{"formula": "CH3C(CH)NCHCHNC(CH2)CH3 adsorbed on Al/Ni-terminated NiAl(110)", "xc": "rev-vdW-DF2", "adsorbate net charge from Bader charge analysis [e]": -2.09, "Δφ on adsorption at 1.64 nm² per adsorbate [eV]": -0.94, "harmonic ν_max of the adsorbate [1/cm]": 3064}
{"formula": "H2(ads) on a-SiO2, Si-CH3 site density 4.1 /nm²", "case": "coverage 0.69 per nm², intact", "xc": "r2SCAN+rVV10", "remark": "one small patch, and a learned potential made the glass", "Q_Bader(adsorbate), net [e]": 0.00, "change in vacuum level on adsorption [eV]": 0.01}
{"formula": "CH2NH2 adsorbed on the Si-terminated NiSi2(111) surface", "xc": "rev-vdW-DF2", "adsorbate net charge from Bader charge analysis [e]": -0.47, "Δφ on adsorption at 1.15 nm² per adsorbate [eV]": 0.03, "harmonic ν_max of the adsorbate [1/cm]": 3418}
{"formula": "AsH3 adsorbed on TiN(111) with a full monolayer of O at the next N lattice sites and 1/3 ML H bonded to the O", "case": "coverage 1.08 per nm², intact", "xc": "r2SCAN+rVV10", "remark": "an idealized termination", "Q_Bader(adsorbate), net [e]": 0.04, "adsorbate-induced work function change [eV]": -0.01}
{"formula": "Me3SiCl/Pt(111) (clean surface)", "case": "coverage 0.94 per nm², intact", "xc": "r2SCAN+rVV10", "remark": "at best metastable, as a reacted form is lower in r2SCAN+rVV10", "Q_Bader(adsorbate), net [e]": 0.11, "adsorbate-induced work function change [eV]": -1.20}
{"formula": "SiClN(CH3)2 adsorbed on the Si-terminated Mo3Si(110) surface", "xc": "rev-vdW-DF2", "adsorbate net charge from Bader charge analysis [e]": -0.15, "Δφ on adsorption at 1.35 nm² per adsorbate [eV]": -0.19, "harmonic ν_max of the adsorbate [1/cm]": 3024}
{"formula": "adsorbed CHCHCHCHC on Ru(10-11)", "xc": "rev-vdW-DF2", "adsorbate net charge from Bader charge analysis [e]": -1.04, "Δφ on adsorption at 0.93 nm² per adsorbate [eV]": -0.74, "harmonic ν_max of the adsorbate [1/cm]": 3052}
{"formula": "C2(ads) on Al3Sc(111) with Al/Sc termination", "xc": "rev-vdW-DF2", "remark": "the surface itself rearranges", "adsorbate net charge from Bader charge analysis [e]": -2.90, "Δφ on adsorption at 1.16 nm² per adsorbate [eV]": -0.06, "harmonic ν_max of the adsorbate [1/cm]": 1235}
{"formula": "atomic N adsorbed on bare C54-TiSi2(001)", "case": "coverage 0.64 per nm²", "xc": "r2SCAN+rVV10", "remark": "the thin slab distorts; the surface is metastable, as it has a lower form", "Q_Bader(adsorbate), net [e]": -2.19, "adsorbate-induced work function change [eV]": 0.08, "unsigned net spin moment of the adsorbate by Hirshfeld population analysis [Bohr magnetons]": 0.00}
{"formula": "SiCl3 adsorbed on Ni-terminated δ-Ni2Si(100) (axes b < a < c)", "xc": "rev-vdW-DF2", "adsorbate net charge from Bader charge analysis [e]": -0.11, "Δφ on adsorption at 1.05 nm² per adsorbate [eV]": 0.38, "harmonic ν_max of the adsorbate [1/cm]": 513}
{"formula": "ZnEt2 adsorbed on Si0.5Ge0.5(100)-(2×1), with one H on each dimer atom", "case": "coverage 0.82 per nm², intact", "xc": "r2SCAN+rVV10", "remark": "one random arrangement of the alloy; at best metastable, as a reacted form is lower in r2SCAN+rVV10", "Q_Bader(adsorbate), net [e]": -0.03, "change in vacuum level on adsorption [eV]": 0.04}
{"formula": "CO adsorbed on Co/Si-terminated CoSi(100) precovered with 15.4 Si per nm²", "case": "1.17 nm² cell", "xc": "rev-vdW-DF2", "adsorbate net charge from Bader charge analysis [e]": -1.19, "change in work function due to adsorption [eV]": 0.38, "harmonic ν_max of the adsorbate [1/cm]": 1661}
{"formula": "AlCl3 on θ-TaN(0001), clean Ta-terminated slab", "case": "coverage 1.12 per nm², intact", "xc": "r2SCAN+rVV10", "remark": "the surface is metastable, as it has a lower form; at best metastable, as a reacted form is lower in r2SCAN+rVV10", "Q_Bader(adsorbate), net [e]": -0.84, "adsorbate-induced work function change [eV]": -0.35}
{"formula": "Mo(NtBu)2(NMe2)2 adsorbed on bare W(110)", "case": "coverage 0.67 per nm², intact", "xc": "r2SCAN+rVV10", "remark": "partly dissociated, with a bond stretched by over 18%; at best metastable, as a reacted form is lower in r2SCAN+rVV10", "Q_Bader(adsorbate), net [e]": -1.63, "adsorbate-induced work function change [eV]": -1.71}
{"formula": "Rh(acac)(cod) adsorbed on Rh(111) precovered with 1.3 acac per nm²", "case": "1.57 nm² cell, acac: acetylacetonate, cod: 1,5-cyclooctadiene", "xc": "rev-vdW-DF2", "adsorbate net charge from Bader charge analysis [e]": -0.30, "change in work function due to adsorption [eV]": -0.74, "harmonic ν_max of the adsorbate [1/cm]": 3061}
{"formula": "SiCl4 adsorbed on AlN(0001), with three F for every four top Al atoms", "case": "coverage 1.00 per nm², intact", "xc": "r2SCAN+rVV10", "remark": "the slab has an unscreened polarization field; at best metastable, as a reacted form is lower in r2SCAN+rVV10; a bond of the surface opens", "Q_Bader(adsorbate), net [e]": 0.10, "change in vacuum level on adsorption [eV]": 0.24}
{"formula": "NbCl5 on hydroxylated α-Al2O3(0001) with 15.3 bridging OH per nm²", "case": "coverage 0.73 per nm², intact", "xc": "r2SCAN+rVV10", "remark": "a bond of the surface opens", "Q_Bader(adsorbate), net [e]": -0.20, "change in vacuum level on adsorption [eV]": 1.51}
{"formula": "trifluoroacetylacetone (enol) adsorbed on β-Si3N4(0001) with 6.0 NH2 and 6.0 NH per nm²", "case": "coverage 0.67 per nm², intact", "xc": "r2SCAN+rVV10", "remark": "at best metastable, as a reacted form is lower in r2SCAN+rVV10", "Q_Bader(adsorbate), net [e]": -0.02, "change in vacuum level on adsorption [eV]": 0.23}
{"formula": "atomic Ir adsorbed on Ir(211) precovered with 16.4 B per nm²", "case": "1.09 nm² cell", "xc": "rev-vdW-DF2", "remark": "the surface itself rearranges; an adsorbed state may be short-lived", "adsorbate net charge from Bader charge analysis [e]": -0.25, "change in work function due to adsorption [eV]": -0.08, "harmonic ν_max of the adsorbate [1/cm]": 161}
{"formula": "surface-bound SiOCH3 on (210)-oriented HfSi (silicon termination, axial lengths b < c < a)", "xc": "rev-vdW-DF2", "adsorbate net charge from Bader charge analysis [e]": -0.45, "Δφ on adsorption at 1.07 nm² per adsorbate [eV]": -0.28, "harmonic ν_max of the adsorbate [1/cm]": 3025}
{"formula": "CF2 adsorbed on Mo(110)-(2×1)-O with 0.5 ML O in threefold hollows", "case": "coverage 0.89 per nm², intact", "xc": "r2SCAN+rVV10", "Q_Bader(adsorbate), net [e]": -0.71, "adsorbate-induced work function change [eV]": 0.29}
{"formula": "BCl3 adsorbate on bixbyite In2O3(111) bearing 3.4 bridging F per nm² from fluorination", "case": "coverage 0.56 per nm², intact", "xc": "r2SCAN+rVV10", "Q_Bader(adsorbate), net [e]": 0.17, "change in vacuum level on adsorption [eV]": 0.22}
{"formula": "Mo(N(CH3)2)4 adsorbed on Si-terminated tetragonal MoSi2(112) precovered with 15.7 Si per nm²", "case": "1.65 nm² cell", "xc": "rev-vdW-DF2", "remark": "the surface itself rearranges; the layer rearranges into a lower form than its reference; an adsorbed state may be short-lived; the search may have missed a lower arrangement of the layer; the layer is metastable", "adsorbate net charge from Bader charge analysis [e]": -0.70, "change in work function due to adsorption [eV]": -1.38, "harmonic ν_max of the adsorbate [1/cm]": 3067}
{"formula": "atomic F adsorbed on fluorinated rutile GeO2(110), with 5.6 terminal F and 5.6 bridging F per nm²", "case": "coverage 0.93 per nm²", "xc": "r2SCAN+rVV10", "Q_Bader(adsorbate), net [e]": -0.07, "change in vacuum level on adsorption [eV]": 0.12, "unsigned net spin moment of the adsorbate by Hirshfeld population analysis [Bohr magnetons]": 0.92}
{"formula": "TiCl4 on clean GaAs(110)", "case": "coverage 0.74 per nm², intact", "xc": "r2SCAN+rVV10", "Q_Bader(adsorbate), net [e]": -0.47, "change in vacuum level on adsorption [eV]": 0.42}
{"formula": "acetic acid adsorbed on chlorinated monoclinic HfO2(-111), with 2.3 terminal Cl and 6.9 bridging Cl per nm²", "case": "coverage 0.76 per nm², intact", "xc": "r2SCAN+rVV10", "Q_Bader(adsorbate), net [e]": 0.03, "change in vacuum level on adsorption [eV]": -0.76}
{"formula": "CoCp(CO)2 adsorbed on Ge(100)-(2×1), with one Cl on each dimer atom", "case": "coverage 0.78 per nm², intact", "xc": "r2SCAN+rVV10", "Q_Bader(adsorbate), net [e]": 0.08, "change in vacuum level on adsorption [eV]": -0.44}
{"formula": "AlCl4 adsorbed on Al/Ir-terminated IrAl(110)", "xc": "rev-vdW-DF2", "adsorbate net charge from Bader charge analysis [e]": -0.62, "Δφ on adsorption at 1.02 nm² per adsorbate [eV]": 0.36, "harmonic ν_max of the adsorbate [1/cm]": 560}
{"formula": "adsorbed CHC(C)OH on Cu(111)", "xc": "rev-vdW-DF2", "adsorbate net charge from Bader charge analysis [e]": -0.90, "Δφ on adsorption at 0.9 nm² per adsorbate [eV]": -0.22, "harmonic ν_max of the adsorbate [1/cm]": 3587}
{"formula": "CO on the Si(100)-(2×1):F surface, one F on every dimer atom", "case": "coverage 0.85 per nm², intact", "xc": "r2SCAN+rVV10", "remark": "at best metastable, as a reacted form is lower in r2SCAN+rVV10", "Q_Bader(adsorbate), net [e]": 0.02, "change in vacuum level on adsorption [eV]": -0.07}
{"formula": "MeOH adsorbed on bare wurtzite ZnO(10-10)", "case": "coverage 0.75 per nm², intact", "xc": "r2SCAN+rVV10", "Q_Bader(adsorbate), net [e]": 0.02, "change in vacuum level on adsorption [eV]": -0.32}
{"formula": "CH3N(CH2)NH2 adsorbed on Co(0001)", "xc": "rev-vdW-DF2", "adsorbate net charge from Bader charge analysis [e]": -0.24, "Δφ on adsorption at 0.85 nm² per adsorbate [eV]": -1.66, "harmonic ν_max of the adsorbate [1/cm]": 3346}